Crystal, Space group, System, Theory, Remark, Result
alpha-Si3N4, -, "Fe incorporated on the Si sublattice (Fe_Si), on the 6c site with 4 N neighbours at a mean 1.74 Å", r2SCAN, -, Fe local moment for q = -1 (PAW sphere) 3.91 μB; Fe local moment for q = -2 (PAW sphere) 3.43 μB
3C-SiC, -, Fe incorporated on the C sublattice (Fe_C), r2SCAN, -, Fe local moment for q = +1 (PAW sphere) 1.18 μB
GaAl7N8, "Cm, no. 8", "Fe incorporated on the Al sublattice (Fe_Al), an ordered alloy, on the 2a site with 4 N neighbours at a mean 1.90 Å", r2SCAN, -, Fe local moment for q = 0 (PAW sphere) 3.90 μB; Fe local moment for q = -1 (PAW sphere) 3.42 μB
tetragonal HfO2, -, Fe at an interstitial site (Fe_i), r2SCAN, a lower state may be missing, Fe local moment for q = +6 (PAW sphere) 1.78 μB; Fe local moment for q = +4 (PAW sphere) 1.73 μB; Fe local moment for q = +3 (PAW sphere) 0.94 μB; Fe local moment for q = +1 (PAW sphere) 2.87 μB; Fe local moment for q = 0 (PAW sphere) 2.14 μB
2H-WSe2, P63/mmc, Fe on W's site, r²SCAN+rVV10, -, Fe local moment for q = -2 (PAW sphere) 2.86 μB; Fe local moment for q = -3 (PAW sphere) 3.37 μB
B4C, "Cm, no. 8", Fe at an interstitial site (Fe_i), r2SCAN, a lower state may be missing, Fe local moment for q = -1 (PAW sphere) 1.02 μB